Simulation summary

DFT (r2SCAN) run on polar orthorhombic (Pca21) HfO2 with Ba on 3.12% of the cation sites and compensating vacancies on 1.56% of the O sites, (111) film at -1% biaxial strain, one quasi-random Hf31BaO63 cell, uniform polarization reversal with the polar and spacer layers swapping roles (remark: not checked against measurements) finished: energy of the reversed state relative to the start, with the dopants left in place = 34.5 meV per formula unit, spontaneous polarization (half the charge switched along c) = 49.1 μC/cm²
r2SCAN+rVV10 run on HfO₂ in the polar orthorhombic Pca2₁ phase with Al on 6.25% of the cation sublattice, layered by filling adjacent cation planes ⊥ b in turn, and charge-compensating vacancies on 1.56% of O sites, stress-free, Hf30Al2O63 cell, uniform polarization reversal with the polar and spacer layers swapping roles (remark: not checked against measurements) finished: energy of the reversed state relative to the start, with the dopants left in place = 8.4 meV per formula unit, spontaneous polarization (half the charge switched along c) = 44.3 μC/cm²
DFT-LDA run on cation-codoped polar orthorhombic HfO₂ containing Y (12.5% of cation sites) and Nb (12.5% of cation sites), stress-free, one quasi-random Hf24Y4Nb4O64 cell, uniform polarization reversal with the polar and spacer layers swapping roles (remark: not checked against measurements) finished: energy of the reversed state relative to the start, with the dopants left in place = -4.9 meV per formula unit, spontaneous polarization (half the charge switched along c) = 56.1 μC/cm²
DFT-LDA run on polar orthorhombic (Pca21) HfO2 with Y on 6.25% of the cation sites and compensating vacancies on 1.56% of the O sites, stress-free, one quasi-random Hf30Y2O63 cell, uniform polarization reversal with the polar and spacer layers swapping roles (remark: not checked against measurements) finished: energy of the reversed state relative to the start, with the dopants left in place = 18.1 meV per formula unit, spontaneous polarization (half the charge switched along c) = 51.4 μC/cm²
DFT (r2SCAN) run on polar orthorhombic (Pca21) Hf₀.₅Zr₀.₅O₂ with Ge on 6.25% of the cation sites, (001) film at 0% biaxial strain, one quasi-random Hf15Zr15Ge2O64 cell, uniform polarization reversal with the polar and spacer layers swapping roles (remark: not checked against measurements) finished: energy of the reversed state relative to the start, with the dopants left in place = -0.1 meV per formula unit, spontaneous polarization (half the charge switched along c) = 41.3 μC/cm²
DFT (PBEsol) run on polar o-phase of Hf₀.₅Zr₀.₅O₂ (space group Pca2_1) doped with Nb at 12.5% of cation sites and charge-balanced by vacancies on 3.12% of cation sites, stress-free, one quasi-random Zr14Hf13Nb4O64 cell, uniform polarization reversal through the tetragonal structure (remark: not checked against measurements; the tetragonal structure is no minimum here, so the path may pass by others) finished: energy of the reversed state relative to the start, with the dopants left in place = 5.3 meV per formula unit, spontaneous polarization (half the charge switched along c) = 55.9 μC/cm²
DFT-LDA run on polar orthorhombic (Pca21) HfO₂ with 75% Zr on the cation sites, the dopants filling adjacent cation planes in turn, normal to the a axis, stress-free, Zr24Hf8O64 cell, uniform polarization reversal with the polar and spacer layers swapping roles (remark: not checked against measurements) finished: energy of the reversed state relative to the start, with the dopants left in place = 0.1 meV per formula unit, spontaneous polarization (half the charge switched along c) = 56.6 μC/cm²
DFT-LDA run on polar orthorhombic (Pca21) HfO2 with La on 6.25% of the cation sites and Nb on 6.25% of the cation sites, stress-free, one quasi-random Hf28La2Nb2O64 cell, uniform polarization reversal with the polar and spacer layers swapping roles (remark: not checked against measurements) finished: energy of the reversed state relative to the start, with the dopants left in place = -2.5 meV per formula unit, spontaneous polarization (half the charge switched along c) = 55.2 μC/cm²
DFT (PBEsol) run on polar o-phase of ZrO₂ (space group Pca2_1) doped with Mo at 12.5% of cation sites and charge-balanced by vacancies on 6.25% of cation sites, stress-free, one quasi-random Zr26Mo4O64 cell, uniform polarization reversal with the polar and spacer layers swapping roles (remark: not checked against measurements) finished: energy of the reversed state relative to the start, with the dopants left in place = 5.2 meV per formula unit, spontaneous polarization (half the charge switched along c) = 41.8 μC/cm²
DFT (r2SCAN) run on polar orthorhombic (Pca21) HfO₂ with Ca on 3.12% of the cation sites and compensating vacancies on 1.56% of the O sites, (111) film at +1% biaxial strain, one quasi-random Hf31CaO63 cell, uniform polarization reversal with the polar and spacer layers swapping roles (remark: not checked against measurements) finished: energy of the reversed state relative to the start, with the dopants left in place = 13.2 meV per formula unit, spontaneous polarization (half the charge switched along c) = 46.3 μC/cm²
DFT (r2SCAN) run on polar orthorhombic (Pca21) Hf₀.₅Zr₀.₅O₂ with Y on 6.25% of the cation sites and compensating vacancies on 1.56% of the O sites, (111) film at -1% biaxial strain, one quasi-random Hf15Zr15Y2O63 cell, uniform polarization reversal through the tetragonal structure (remark: not checked against measurements) finished: energy of the reversed state relative to the start, with the dopants left in place = 18.5 meV per formula unit, spontaneous polarization (half the charge switched along c) = 49.0 μC/cm²
DFT (PBEsol) run on polar o-ZrO₂ co-doped with cation-site Ta (3.12%) and anion-site N (1.56%), stress-free, one quasi-random Zr31TaO63N cell, uniform polarization reversal with the polar and spacer layers swapping roles (remark: not checked against measurements) finished: energy of the reversed state relative to the start, with the dopants left in place = 6.6 meV per formula unit, spontaneous polarization (half the charge switched along c) = 54.8 μC/cm²